First-principles data

formula, space group, theory, result
RaCrF6, C2/m, HSE, size of the largest magnetic moment inside any chromium atomic sphere 1.63 Bohr magnetons
double perovskite barium nickel tungstate, -, r2SCAN+U, energy offset ΔE to the next same-spin valence band 0.00 eV
MgH4S2I2, Cmm2, r2SCAN+rVV10 shifted to the HSE06 gap, long-wavelength refractive index 1.93; electronic dielectric constant 3.73; refractive index n (λ = 589 nm) 1.98; birefringence in the long-wavelength limit 0.095; Δn at 589 nm 0.103; V-number 25
tetragonal Eu4Cd2TlPb, P4/mmm, r²SCAN, mean atomic volume 30.7 Å³/atom
TlCa3I8, R-3m, r2SCAN+rVV10, real part ε_1 of the complex permittivity for 633 nm light 3.0; imaginary permittivity ε″ at 633 nm 1.7
tetragonal TbPaMoO6, P42nm, r²SCAN, total moment (4f moments not included) 2 μB per formula unit; magnetic polarization J with 4f moments omitted 0.19 T
monoclinic La3Co4Ga2, C2/m, r²SCAN, elastic constant C11 92.2 GPa; elastic constant C12 41.3 GPa; elastic constant C13 67.5 GPa; elastic constant C22 123 GPa; elastic constant C23 68.0 GPa; elastic constant C33 122 GPa
monoclinic Sc3MgHf, P21/m, r²SCAN, log-log slope of magnetic moment versus volume 0.82; bulk modulus B 60.3 GPa
CaCoRuO6, P312, r2SCAN+U, convex hull distance ΔE_hull 72 meV/atom; D_calc 4.60 g/cc
tetragonal BiScTaO6, P42nm, r²SCAN, imaginary dielectric function ε_2 (interband only) at 3 eV 1.8; imaginary dielectric function ε_2 (interband only) at 5 eV 2.6
rhombohedral Ca7SeBr12, R-3, r2SCAN+rVV10, d_NN(Ca–Br) 2.86 Å; d_NN(Ca–Se) 2.98 Å
SrSF, Cmce, HSE, theoretical minimum direct band gap 3.38 eV; bandgap calculated with spin–orbit coupling (SOC) 2.72 eV
orthorhombic VNiPd2As2, Pmc21, r²SCAN, mean atomic volume 14.6 Å³/atom
NaLi2TiBr6, P1, r2SCAN+U+rVV10, Bader volume averaged over Na sites 9.2 Å3; Bader volume averaged over Li sites 3.9 Å3; Bader volume averaged over Ti sites 10.4 Å3; Bader volume averaged over Br sites 36.9 Å3
monoclinic CaZn2Sn2, C2/m, r²SCAN, elastic constant C46 -3.6 GPa
Ti5MnRu6, Immm, r²SCAN, modulus of elasticity in shear 110 GPa; elastic modulus 282 GPa; Poisson ratio 0.29; D_calc 8.72 g/cc; bulk modulus B 223 GPa; elastic anisotropy (universal index) 0.15
tetragonal Zr12CuIn3, P4/mmm, r²SCAN, mean atomic volume 21.7 Å³/atom
triclinic CuC3NH4I, P-1, r2SCAN+rVV10, K_0 19 GPa
orthorhombic perovskite thulium nickelate, -, r2SCAN+U, ρλ figure of merit along the worst transport axis 60.1 ×10⁻¹⁶ Ω m²; spin polarization P of the electric current 100 %
orthorhombic Sr2Au3Ga2, Cmcm, r²SCAN, d_NN(Au–Ga) 2.66 Å; d_NN(Sr–Au) 3.18 Å
tetragonal Fe4Co, I4/mmm, r2SCAN+SOC, cobalt orbital moment m_orb for S ∥ c 0.060 Bohr magnetons; Co orbital moment for magnetization along the a axis 0.061 Bohr magnetons
ScNbIr2Sb2, Pmn21, r²SCAN, K_0 160 GPa
LaNiAl4Ge2, R-3m, r²SCAN, number of 5d electrons per lanthanum atom in filled states 2.0; occupied La 5d band center relative to the Fermi level -2.55 eV; number of 4f electrons per lanthanum atom in filled states 0.2; occupied La 4f band center relative to the Fermi level -1.52 eV; number of 3d electrons per nickel atom in filled states 8.9; occupied Ni 3d band center relative to the Fermi level -2.36 eV
Ba2Mn2O5, Imma, r2SCAN+U, log-log slope of magnetic moment versus volume 0.17; bulk modulus B 96.6 GPa